Formula & Symmetry & Method & Theoretical band gap with spin-orbit coupling [eV] \\
\hline
Y3Mg3PdPt2 & P-62m & r²SCAN & 0.00 \\
Mg$_{2}$Pt$_{2}$ZnSi & Ibam, no. 72 & r²SCAN & 0.00 \\
K$_{3}$NaMg$_{2}$Pb$_{2}$ & Pm, no. 6 & HSE & 0.00 \\
CaCdPb & P$\bar{6}$2m, no. 189 & HSE & 0.00 \\
CaAu$_{11}$Ge & C2/m, no. 12 & r²SCAN & 0.00 \\
Hf5TiZn4 & P4/mmm & r²SCAN & 0.00 \\
CoRh$_{2}$PtAl$_{4}$ & R$\bar{3}$m, no. 166 & r²SCAN & 0.00 \\
Ca3Pd6Sn5 & Pmmn & r²SCAN & 0.00 \\
Sc$_{2}$WC$_{2}$ & C2/c, no. 15 & r²SCAN & 0.00 \\
Yb2AlGe3 & Pnma & r²SCAN & 0.00 \\
Pd$_{2}$PtTe$_{6}$ & C2/m, no. 12 & HSE & 0.00 \\
Ru$_{2}$HfSn & P4/mmm, no. 123 & HSE & 0.00 \\
Sr$_{2}$Pd$_{5}$Au$_{12}$ & R$\bar{3}$m, no. 166 & r²SCAN & 0.00 \\
Ba$_{4}$SrAl$_{5}$Sn & P$\bar{6}$m2, no. 187 & r²SCAN & 0.00 \\
Au$_{2}$Si & C2/m, no. 12 & r²SCAN & 0.00 \\
MgAg$_{4}$Sb$_{2}$ & R$\bar{3}$m, no. 166 & HSE & 0.00 \\
BaSrCu$_{3}$AmO$_{6}$ & P4mm, no. 99 & r²SCAN & 0.00 \\
HfSb & P6$_{3}$/mmc, no. 194 & r²SCAN & 0.00 \\
Sr$_{3}$LaY$_{3}$Te$_{8}$ & R$\bar{3}$m, no. 166 & HSE & 0.00 \\
MgHf$_{2}$Pt$_{9}$ & P4/mmm, no. 123 & r²SCAN & 0.00 \\
K$_{2}$AgSn$_{3}$S$_{8}$ & R3m, no. 160 & r²SCAN+rVV10 & 0.00 \\
ScRhSb$_{2}$ & P$\bar{3}$m1, no. 164 & HSE & 0.00 \\
Ba$_{4}$PtSi$_{3}$ & Pmm2, no. 25 & r²SCAN & 0.00 \\
Ba$_{3}$Bi$_{4}$ & Cmcm, no. 63 & HSE & 0.00 \\